Simulation summary

am-SiO₂ with a surface F concentration of 4.1 at./nm², C atom (bonded to 2 H, N and C; C-N 1.51 Å, C-C 1.52 Å) of intact adsorbed Hf(NEt2)4, coverage 0.69 per nm² | r2SCAN ΔSCF on r2SCAN+rVV10 geometries (remark: not checked against measurements; one small patch, and a learned potential made the glass; the surface is metastable, as it has a lower form) | core-level C 1s binding-energy shift (relative to C bonded to 2 H, N and C in gaseous Hf(NEt2)4, a mean over 8 such atoms): 1.07 eV | initial-state part of the C 1s shift (relative to C bonded to 2 H, N and C in gaseous Hf(NEt2)4, a mean over 8 such atoms): 1.71 eV | final-state (screening) part of the C 1s shift (relative to C bonded to 2 H, N and C in gaseous Hf(NEt2)4, a mean over 8 such atoms): -0.64 eV